{"compound": "rubidium telluride RbTe₆", "space_group": "C2/c", "system": "r2SCAN structure, axes b < a < c", "method": "HSE06 + Boltzmann transport with a constant mean free path", "remark": "the same calculation in r2SCAN missed its lab check; without dispersion, so weakly bound layers or chains may lie too far apart; so anisotropic that a polycrystal's value can lie far from the mean; numerically unsure, as it hardly conducts in one direction", "ordinary weak-field Hall coefficient at 295 K (negative if electron-like) (averaged over directions) [×10⁻¹⁰ m³/C]": 54.1}
{"compound": "Ca-Tl compound Ca₃Tl₅", "space_group": "Cmcm", "system": "r2SCAN structure, axes b < a < c", "method": "r2SCAN + spin-orbit coupling + Boltzmann transport with a constant mean free path", "remark": "the same calculation in r2SCAN missed its lab check; a component's sign depends on the scattering that is assumed", "ordinary weak-field Hall coefficient at 295 K (negative if electron-like) (field along a) [×10⁻¹⁰ m³/C]": -0.497, "ordinary weak-field Hall coefficient at 295 K (negative if electron-like) (field along b) [×10⁻¹⁰ m³/C]": 8.29, "ordinary weak-field Hall coefficient at 295 K (negative if electron-like) (field along c) [×10⁻¹⁰ m³/C]": 2.89, "ordinary weak-field Hall coefficient at 295 K (negative if electron-like) (averaged over directions) [×10⁻¹⁰ m³/C]": 3.56}
{"compound": "lanthanum tritelluride", "space_group": "Cmcm", "system": "r2SCAN structure, axes a < c < b", "method": "LAK + Boltzmann transport with a constant relaxation time", "remark": "the same calculation in r2SCAN missed its lab check on Hall coefficients for a constant mean free path; without dispersion, so weakly bound layers or chains may lie too far apart; may not be converged; so anisotropic that a polycrystal's value can lie far from the mean; numerically unsure, as it hardly conducts in one direction", "ordinary weak-field Hall coefficient at 295 K (negative if electron-like) (field along a) [×10⁻¹⁰ m³/C]": -19.3, "ordinary weak-field Hall coefficient at 295 K (negative if electron-like) (field along b) [×10⁻¹⁰ m³/C]": 0.640, "ordinary weak-field Hall coefficient at 295 K (negative if electron-like) (field along c) [×10⁻¹⁰ m³/C]": -18.4, "ordinary weak-field Hall coefficient at 295 K (negative if electron-like) (averaged over directions) [×10⁻¹⁰ m³/C]": -12.4}
{"compound": "molybdenum nickel phosphide Mo₂Ni₆P₃", "space_group": "Pmmn", "system": "r2SCAN structure, axes a < c < b", "method": "LAK + Boltzmann transport with a constant mean free path", "remark": "the same calculation in r2SCAN missed its lab check", "ordinary weak-field Hall coefficient at 295 K (negative if electron-like) (field along a) [×10⁻¹⁰ m³/C]": 5.96, "ordinary weak-field Hall coefficient at 295 K (negative if electron-like) (field along b) [×10⁻¹⁰ m³/C]": 6.99, "ordinary weak-field Hall coefficient at 295 K (negative if electron-like) (field along c) [×10⁻¹⁰ m³/C]": 5.07, "ordinary weak-field Hall coefficient at 295 K (negative if electron-like) (averaged over directions) [×10⁻¹⁰ m³/C]": 6.00}
{"compound": "Rh-Zn compound RhZn", "space_group": "Pm3̄m", "system": "r2SCAN structure", "method": "LAK + Boltzmann transport with a constant mean free path", "remark": "the same calculation in r2SCAN missed its lab check", "ordinary weak-field Hall coefficient at 295 K (negative if electron-like) [×10⁻¹⁰ m³/C]": 1.58}
{"compound": "La-Ir compound La₃Ir₂", "space_group": "R3̄", "system": "r2SCAN structure", "method": "r2SCAN + Boltzmann transport with a constant mean free path", "remark": "this method missed its lab check; the structure isn't fully relaxed", "ordinary weak-field Hall coefficient at 295 K (negative if electron-like) (field along a) [×10⁻¹⁰ m³/C]": -2.23, "ordinary weak-field Hall coefficient at 295 K (negative if electron-like) (field along c) [×10⁻¹⁰ m³/C]": -10.4, "ordinary weak-field Hall coefficient at 295 K (negative if electron-like) (averaged over directions) [×10⁻¹⁰ m³/C]": -4.96}
{"compound": "LuGa3", "space_group": "Pm-3m", "system": "r2SCAN structure", "method": "r2SCAN + Boltzmann transport with a constant mean free path", "remark": "this method missed its lab check", "ordinary weak-field Hall coefficient at 295 K (negative if electron-like) [×10⁻¹⁰ m³/C]": -0.330}
{"compound": "NiZnSb", "space_group": "F-43m", "system": "r2SCAN structure", "method": "r2SCAN + spin-orbit coupling + Boltzmann transport with a constant mean free path", "remark": "the same calculation in r2SCAN missed its lab check", "ordinary weak-field Hall coefficient at 295 K (negative if electron-like) [×10⁻¹⁰ m³/C]": 1.95}